Task: estimate the r2SCAN+rVV10 result for NiAuO2(NO3) (space group P-1) (remark: the magnetic order is undecided).
Answer: maximum local moment m_max 0.88 Bohr magnetons, magnetization 0.06 T, absolute value of the spin polarization at EF 100 % and energy change from FM to the most stable non-FM ordering 0.0 meV per magnetic atom

Q: What does r2SCAN meta-GGA give for In5Ge3 (space group P21/c)?
A: The average volume per atom is 26 Å^3/atom.

Q: What does r2SCAN+rVV10 give for LaSc2NbS6 (space group Cmcm)?
A: The theoretical electronic band gap is 0.2 eV.

Q: What does r2SCAN meta-GGA give for Mn8Ge (space group I4/mmm, tetragonal)?
A: The average volume per atom is 14 Å^3/atom.

Task: estimate the r2SCAN+rVV10 result for MgNi4S5 (space group I-4, tetragonal).
Answer: magnetization M 0.0 μ_B/atom

Q: What does r2SCAN+U give for La2TiO5 (space group Pnma, orthorhombic)?
A: The heat of formation is -3.7 eV atom⁻¹.

Task: estimate the r2SCAN meta-GGA result for HfPt4Al (space group I4/mmm).
Answer: ρ 17.68 g/cm^3, energy relative to competing phases 13 meV/atom, E_coh per atom 6.58 eV atom⁻¹ and DOS at EF 0.10 per eV per atom

Q: What does r2SCAN meta-GGA give for Ni2B (space group Cmce, orthorhombic)?
A: The heat of formation is -0.2 eV atom⁻¹.
Measurements on Ni2B (tetragonal, I4/mcm) find a formation enthalpy of -63.8 kJ/mol (298 K).

Task: estimate the r2SCAN+DMFT at 600 K result for Cu2Th2O7 (space group Fd-3m, cubic) (double counting: following, kelvin: 600).
Answer: magnetic-ion character at the poorer band edge in DMFT, set to 0 if gapless or if a wide band determines the gap 0.00 %

Task: estimate the r2SCAN meta-GGA result for LiB5O2N4 (space group P-4m2).
Answer: elastic shear modulus 197 GPa and Young's modulus 481 GPa

Task: estimate the r2SCAN meta-GGA result for Rb3OI (space group Pm-3m).
Answer: B0 19 GPa

Task: estimate the r2SCAN meta-GGA result for cubic LaCoO3.
Answer: elastic shear modulus 141 GPa and Young's modulus 347 GPa
In experiments on LaCoO3 (R-3c), the Young's modulus is 83 GPa (ceramic).

Task: estimate the r2SCAN meta-GGA result for Sr2Ti2RuN5 (space group Immm, orthorhombic).
Answer: ρ 5.36 g/cm^3, energy relative to competing phases 50 meV/atom, E_coh per atom 5.56 eV atom⁻¹ and DOS at EF 0.48 per eV per atom

Q: What does r2SCAN+U give for MnScTiO5 (space group P21/c, monoclinic)?
A: The average volume per atom is 11 Å^3/atom.

Q: What does r2SCAN+rVV10 give for Cd2SnSiAs4 (space group I-4, tetragonal)?
A: The elastic shear modulus is 29 GPa and the Young's modulus is 76 GPa.

Q: What does r2SCAN meta-GGA give for Mn2Ni3Si3 (space group P21/m, monoclinic)?
A: The ρ is 6.43 g/cm^3, the energy relative to competing phases is 53 meV/atom, the E_coh per atom is 4.76 eV atom⁻¹ and the DOS at EF is 0.24 per eV per atom.